Compound, Symmetry, Functional, Electron band mass [m_0]
In2CdF4, I4/mmm, vdW-DF2, 0.39